formula	space group	case	theory	remark	result
ZrWMo2Se2Te6	Pm	-	PBEsol	doubtful: it includes the strain energy of another functional's geometry	ΔHf -0.4 eV atom⁻¹
B2 nickel monoaluminide	-	Co_Ni defect, 1 of 16 replaced	PBE	-	substitutional energy 0.2 eV
EuCo2Si2	I4/mmm	(101) surface, film thickness 7.3 Å	PBE	-	mean distance to the closest neighbouring atom 2.348 Å; film thickness (nucleus to nucleus) 6.279 Å; smallest interatomic separation 2.150 Å
B2 MgSc	-	(110) surface, film thickness 7.6 Å	PBEsol	-	mean distance to the closest neighbouring atom 3.032 Å; film thickness (nucleus to nucleus) 5.108 Å; smallest interatomic separation 2.974 Å
SnSi2Ge3	P3m1	Sn_i^0 defect, calculated in a cell of 24 atoms	PBEsol	-	max. displacement of host atoms 2.161 Å
TaNbCoAl	F-43m	Mn_Nb defect, 1 of 8 replaced	PET-OMat-S (machine-learned potential)	-	substitutional energy -1.8 eV
TiPtSi2	Pmn2_1	-	AM05	-	N(E) within ~0.2 eV of EF 0.444 states/eV per atom
TaNb7C2N2	Pm	-	PET-OMat-S (machine-learned potential)	-	bulk elastic modulus 218 GPa
ordered Sn0.25Si0.75C	P3m1	(11-20) surface, film thickness 8.0 Å	PBEsol	-	EA 4.7 eV
BaCdSbF	P4/nmm	(100) surface, film thickness 9.3 Å	PBE+D3(BJ)	doubtful: it includes the strain energy of another functional's geometry	surface energy 0.7 J/m2
ordered In0.75Ga0.25Sb	Cm	(010) surface, film thickness 9.2 Å	PBE	-	EA 3.9 eV
ZrNb3	Cmmm	(100) surface, film thickness 11.5 Å	PBEsol	-	mean distance to the closest neighbouring atom 2.746 Å; film thickness (nucleus to nucleus) 10.11 Å; smallest interatomic separation 2.641 Å